## an adatom of Sb on free-standing monolayer 1T-PtS2
DFT-HSE06 results
remark: such sites, shapes and spins missed their lab check
h_Sb above the outer atomic plane (q = +1): 2.45 Å
q_Bader(Sb), charge state +1: 0.64 e
overall spin moment when the charge is 0: 1 μ_B
nearest-neighbor Sb–S distance in charge state 0: 2.40 Å
q_Bader(Sb), charge state 0: 0.82 e
overall spin moment when the charge is -1: 0.0 μ_B

## Sb adatom on a freestanding 1T-phase SnSe₂ monolayer
DFT-HSE06 results
remark: such sites, shapes and spins missed their lab check
h_Sb above the outer atomic plane (q = +1): 0.69 Å
q_Bader(Sb), charge state +1: 0.78 e
overall spin moment when the charge is -1: 0.0 μ_B
nearest-neighbor Sb–Se distance in charge state -1: 2.55 Å
h_Sb above the outer atomic plane (q = -1): 1.54 Å
q_Bader(Sb), charge state -1: 0.82 e